Calculated properties

r²SCAN gives orthorhombic Ge2N2O [#36] a formation enthalpy of -0.66 eV per atom.
SCAN predicts that the (11-20) face of rhombohedral TlGaPAs [#160] (6.2 Å thick layer) has a theoretical minimum direct band gap of 0.630 eV.
GGA-PBEsol predicts that rh-In2O3 (remark: doubtful: it includes the strain energy of another functional's geometry) has a formation enthalpy of -1.63 eV per atom. Experimentally, In2O3 (R-3c) has a formation enthalpy of -925.92 kJ/mol (α, 298 K).
GGA-PBEsol predicts that neutral V_O (next to 2 Cd, 1 Sn and 1 Zn) in orthorhombic CdZnSnO4 [#74] (pure-element reservoirs, 28-atom supercell) has an energy of formation of 3.21 eV.